Calculated properties

Q: What does r2SCAN + SOC + Boltzmann transport with a constant mean free path give for fluorite-type platinum dialuminide in Fm-3m (r2SCAN lattice parameters and atomic positions) (remark: the same calculation in r2SCAN missed its lab check)?
A: The Hall carrier concentration nH at 295 K (from the magnitude of the mean RH) is 11.2 ×10²² cm⁻³ and the Hall mobility per nm of mean free path at 295 K is 0.650 cm2/V·s.

Task: estimate the LAK + Boltzmann transport with a constant mean free path result for RhB in P63/mmc (r2SCAN structure) (remark: the same calculation in r2SCAN missed its lab check).
Answer: Hall carrier concentration nH at 295 K (from the magnitude of the mean RH) 5.46 ×10²² cm⁻³ and Hall mobility per nm of mean free path at 295 K 0.612 cm2/V·s

Q: What does LAK + Boltzmann transport with a constant mean free path give for V8N in P4_2/mnm (r2SCAN lattice parameters and atomic positions) (remark: the same calculation in r2SCAN missed its lab check; so anisotropic that a polycrystal's value can lie far from the mean)?
A: The Hall carrier concentration nH at 295 K (from the magnitude of the mean RH) is 3.46 ×10²² cm⁻³ and the Hall mobility per nm of mean free path at 295 K is 1.86 cm2/V·s.

Q: What does r2SCAN + Boltzmann transport with a constant mean free path give for TaRuSi in Ima2 (after r2SCAN structural relaxation, unit cell with c < a < b) (remark: this method missed its lab check; so anisotropic that a polycrystal's value can lie far from the mean)?
A: The Hall carrier concentration nH at 295 K (from the magnitude of the mean RH) is 0.735 ×10²² cm⁻³ and the Hall mobility per nm of mean free path at 295 K is 3.29 cm2/V·s.

Task: estimate the r2SCAN + SOC + Boltzmann transport with a constant mean free path result for AlB2-type CaGa2 in P6/mmm (r2SCAN structure) (remark: the same calculation in r2SCAN missed its lab check; the lattice has imaginary phonons at 295 K in one or more functionals).
Answer: Hall carrier concentration nH at 295 K (from the magnitude of the mean RH) 2.16 ×10²² cm⁻³ and Hall mobility per nm of mean free path at 295 K 1.77 cm2/V·s

Q: What does HSE06 + Boltzmann transport with a constant mean free path give for LaIr2Ge2 in P4/nmm (r2SCAN lattice parameters and atomic positions) (remark: the same calculation in r2SCAN missed its lab check; so anisotropic that a polycrystal's value can lie far from the mean)?
A: The Hall carrier concentration nH at 295 K (from the magnitude of the mean RH) is 1.49 ×10²² cm⁻³ and the Hall mobility per nm of mean free path at 295 K is 2.54 cm2/V·s.

Q: What does r2SCAN + SOC + Boltzmann transport with a constant mean free path give for zirconium silicon telluride in P4/nmm (r2SCAN lattice parameters and atomic positions) (remark: the same calculation in r2SCAN missed its lab check; without dispersion, so weakly bound layers or chains may lie too far apart; so anisotropic that a polycrystal's value can lie far from the mean)?
A: The Hall carrier concentration nH at 295 K (from the magnitude of the mean RH) is 0.668 ×10²² cm⁻³ and the Hall mobility per nm of mean free path at 295 K is 3.16 cm2/V·s.

Task: estimate the r2SCAN + Boltzmann transport with a constant mean free path result for LaIrSi3 in I4mm (r2SCAN structure) (remark: this method missed its lab check; the bands' parts of the mean Hall coefficient nearly cancel, so unequal scattering could change even its sign).
Answer: Hall carrier concentration nH at 295 K (from the magnitude of the mean RH) 3.75 ×10²² cm⁻³ and Hall mobility per nm of mean free path at 295 K 0.868 cm2/V·s

Task: estimate the LAK + Boltzmann transport with a constant mean free path result for LaAg2 in Imma (crystal structure from r²SCAN, cell edges a, b, c in order of increasing length) (remark: the same calculation in r2SCAN missed its lab check).
Answer: Hall carrier concentration nH at 295 K (from the magnitude of the mean RH) 8.72 ×10²² cm⁻³ and Hall mobility per nm of mean free path at 295 K 0.472 cm2/V·s

Q: What does HSE06 + Boltzmann transport with a constant mean free path give for CaZn2 in P6_3/mmc (r2SCAN lattice parameters and atomic positions) (remark: the same calculation in r2SCAN missed its lab check)?
A: The Hall carrier concentration nH at 295 K (from the magnitude of the mean RH) is 2.80 ×10²² cm⁻³ and the Hall mobility per nm of mean free path at 295 K is 1.51 cm2/V·s.

Q: What does HSE06 + Boltzmann transport with a constant mean free path give for half-Heusler MgCuSn (r2SCAN lattice parameters and atomic positions) (remark: the same calculation in r2SCAN missed its lab check)?
A: The Hall carrier concentration nH at 295 K (from the magnitude of the mean RH) is 3.26 ×10²² cm⁻³ and the Hall mobility per nm of mean free path at 295 K is 1.79 cm2/V·s.

Q: What does LAK + Boltzmann transport with a constant mean free path give for CaAu in Cmcm (relaxed using the r2SCAN functional, a the shortest axis and b the longest) (remark: the same calculation in r2SCAN missed its lab check)?
A: The Hall carrier concentration nH at 295 K (from the magnitude of the mean RH) is 9.37 ×10²² cm⁻³ and the Hall mobility per nm of mean free path at 295 K is 0.474 cm2/V·s.

Task: estimate the HSE06 + Boltzmann transport with a constant mean free path result for Ru3Al2B2 in Cmmm (r2SCAN structure, axes c < a < b) (remark: the same calculation in r2SCAN missed its lab check).
Answer: Hall carrier concentration nH at 295 K (from the magnitude of the mean RH) 6.15 ×10²² cm⁻³ and Hall mobility per nm of mean free path at 295 K 0.641 cm2/V·s

Task: estimate the LAK + Boltzmann transport with a constant mean free path result for In3S4 in Fd-3m (r2SCAN structure) (remark: the same calculation in r2SCAN missed its lab check).
Answer: Hall carrier concentration nH at 295 K (from the magnitude of the mean RH) 0.692 ×10²² cm⁻³ and Hall mobility per nm of mean free path at 295 K 3.79 cm2/V·s

Task: estimate the r2SCAN + Boltzmann transport with a constant mean free path result for Zr5Sn4 in P6_3/mcm (r2SCAN lattice parameters and atomic positions) (remark: this method missed its lab check; the bands' parts of the mean Hall coefficient nearly cancel, so unequal scattering could change even its sign; so anisotropic that a polycrystal's value can lie far from the mean).
Answer: Hall carrier concentration nH at 295 K (from the magnitude of the mean RH) 1.80 ×10²² cm⁻³ and Hall mobility per nm of mean free path at 295 K 1.47 cm2/V·s

Q: What does PBEsol + Boltzmann transport with a constant mean free path give for LaPd2Sb2 in P4/nmm (r2SCAN lattice parameters and atomic positions) (remark: the same calculation in r2SCAN missed its lab check)?
A: The Hall carrier concentration nH at 295 K (from the magnitude of the mean RH) is 4.56 ×10²² cm⁻³ and the Hall mobility per nm of mean free path at 295 K is 0.630 cm2/V·s.

Q: What does LAK + Boltzmann transport with a constant mean free path give for Pt3Sb in I4/mmm (r2SCAN lattice parameters and atomic positions) (remark: the same calculation in r2SCAN missed its lab check; so anisotropic that a polycrystal's value can lie far from the mean)?
A: The Hall carrier concentration nH at 295 K (from the magnitude of the mean RH) is 0.367 ×10²² cm⁻³ and the Hall mobility per nm of mean free path at 295 K is 3.20 cm2/V·s.

Q: What does HSE06 + Boltzmann transport with a constant mean free path give for ordered Mg0.5Zn0.5Ag in Fm-3m (r2SCAN lattice parameters and atomic positions) (remark: the same calculation in r2SCAN missed its lab check)?
A: The Hall carrier concentration nH at 295 K (from the magnitude of the mean RH) is 11.2 ×10²² cm⁻³ and the Hall mobility per nm of mean free path at 295 K is 0.634 cm2/V·s.

Task: estimate the r2SCAN + Boltzmann transport with a constant mean free path result for TiPdSi in Pnma (r2SCAN cell and atomic positions, with c > a > b) (remark: this method missed its lab check).
Answer: Hall carrier concentration nH at 295 K (from the magnitude of the mean RH) 0.127 ×10²² cm⁻³ and Hall mobility per nm of mean free path at 295 K 4.64 cm2/V·s

Task: estimate the LAK + Boltzmann transport with a constant mean free path result for Mg3Pd in P6_3/mmc (r2SCAN lattice parameters and atomic positions) (remark: the same calculation in r2SCAN missed its lab check).
Answer: Hall carrier concentration nH at 295 K (from the magnitude of the mean RH) 45.6 ×10²² cm⁻³ and Hall mobility per nm of mean free path at 295 K 0.143 cm2/V·s

Task: estimate the r2SCAN + Boltzmann transport with a constant mean free path result for rock-salt lanthanum monoselenide in Fm-3m (r2SCAN lattice parameters and atomic positions) (remark: this method missed its lab check; without dispersion, so weakly bound layers or chains may lie too far apart).
Answer: Hall carrier concentration nH at 295 K (from the magnitude of the mean RH) 2.18 ×10²² cm⁻³ and Hall mobility per nm of mean free path at 295 K 2.33 cm2/V·s

Q: What does r2SCAN + SOC + Boltzmann transport with a constant mean free path give for Hg3Tl in Pm-3m (r2SCAN lattice parameters and atomic positions) (remark: the same calculation in r2SCAN missed its lab check)?
A: The Hall carrier concentration nH at 295 K (from the magnitude of the mean RH) is 1.02 ×10²² cm⁻³ and the Hall mobility per nm of mean free path at 295 K is 4.30 cm2/V·s.

Q: What does HSE06 + Boltzmann transport with a constant mean free path give for Ti2P in P-62m (r2SCAN lattice parameters and atomic positions) (remark: the same calculation in r2SCAN missed its lab check)?
A: The Hall carrier concentration nH at 295 K (from the magnitude of the mean RH) is 1.24 ×10²² cm⁻³ and the Hall mobility per nm of mean free path at 295 K is 2.26 cm2/V·s.

Q: What does HSE06 + Boltzmann transport with a constant mean free path give for Zr5CSb3 in P6_3/mcm (r2SCAN lattice parameters and atomic positions) (remark: the same calculation in r2SCAN missed its lab check)?
A: The Hall carrier concentration nH at 295 K (from the magnitude of the mean RH) is 0.641 ×10²² cm⁻³ and the Hall mobility per nm of mean free path at 295 K is 3.53 cm2/V·s.

Task: estimate the LAK + Boltzmann transport with a constant mean free path result for ilmenite-type silver bismuthate (r2SCAN lattice parameters and atomic positions) (remark: the same calculation in r2SCAN missed its lab check; its Fermi surface is small, so slight doping could change this greatly).
Answer: Hall carrier concentration nH at 295 K (from the magnitude of the mean RH) 0.0885 ×10²² cm⁻³ and Hall mobility per nm of mean free path at 295 K 3.07 cm2/V·s

Q: What does r2SCAN + Boltzmann transport with a constant mean free path give for ScZn2 in P6_3/mmc (r2SCAN lattice parameters and atomic positions) (remark: this method missed its lab check; the bands' parts of the mean Hall coefficient nearly cancel, so unequal scattering could change even its sign)?
A: The Hall carrier concentration nH at 295 K (from the magnitude of the mean RH) is 4.04 ×10²² cm⁻³ and the Hall mobility per nm of mean free path at 295 K is 1.06 cm2/V·s.

Q: What does r2SCAN + SOC + Boltzmann transport with a constant mean free path give for D03 LaMg3 (r2SCAN lattice parameters and atomic positions) (remark: the same calculation in r2SCAN missed its lab check)?
A: The Hall carrier concentration nH at 295 K (from the magnitude of the mean RH) is 3.10 ×10²² cm⁻³ and the Hall mobility per nm of mean free path at 295 K is 1.16 cm2/V·s.

Q: What does r2SCAN + SOC + Boltzmann transport with a constant mean free path give for koutekite (Cu5As2) (after r2SCAN structural relaxation, unit cell with c < a < b) (remark: the same calculation in r2SCAN missed its lab check)?
A: The Hall carrier concentration nH at 295 K (from the magnitude of the mean RH) is 5.53 ×10²² cm⁻³ and the Hall mobility per nm of mean free path at 295 K is 0.803 cm2/V·s.

Task: estimate the HSE06 + Boltzmann transport with a constant mean free path result for A15 Mo3Ir (r2SCAN lattice parameters and atomic positions) (remark: the same calculation in r2SCAN missed its lab check; the lattice has imaginary phonons at 295 K in one or more functionals; the mean Hall coefficient's sign depends on the scattering that is assumed).
Answer: Hall carrier concentration nH at 295 K (from the magnitude of the mean RH) 24.5 ×10²² cm⁻³ and Hall mobility per nm of mean free path at 295 K 0.242 cm2/V·s

Q: What does LAK + Boltzmann transport with a constant mean free path give for La3Al in Pm-3m (r2SCAN structure) (remark: the same calculation in r2SCAN missed its lab check; the lattice has imaginary phonons at 295 K in one or more functionals)?
A: The Hall carrier concentration nH at 295 K (from the magnitude of the mean RH) is 5.83 ×10²² cm⁻³ and the Hall mobility per nm of mean free path at 295 K is 0.890 cm2/V·s.

Q: What does HSE06 + Boltzmann transport with a constant mean free path give for B19 MoRh in Pmma (r2SCAN structure, axes b < a < c) (remark: the same calculation in r2SCAN missed its lab check; the lattice has imaginary phonons at 295 K in one or more functionals)?
A: The Hall carrier concentration nH at 295 K (from the magnitude of the mean RH) is 4.57 ×10²² cm⁻³ and the Hall mobility per nm of mean free path at 295 K is 2.14 cm2/V·s.

Q: What does HSE06 + Boltzmann transport with a constant mean free path give for L12 NbRu3 (r2SCAN lattice parameters and atomic positions) (remark: the same calculation in r2SCAN missed its lab check)?
A: The Hall carrier concentration nH at 295 K (from the magnitude of the mean RH) is 8.44 ×10²² cm⁻³ and the Hall mobility per nm of mean free path at 295 K is 1.50 cm2/V·s.